AlGa4Rh (space group I4/mcm, tetragonal), iron substituting for aluminum, Fe doping level: 25%
functional: DFT (r2SCAN)
density of states within about 0.4 eV of the Fermi level: 0.367 states/eV per atom
spin polarisation near the Fermi level: 0.08 %
net spin moment of the cell: 2.746 μB
largest spin moment on one atom: 2.970 μB

L12 Ru3Nb(311) surface, 5.8 Å thick layer
functional: DFT (LDA)
remark: doubtful: it includes the strain energy of another functional's geometry
surface energy: 3.48 J/m²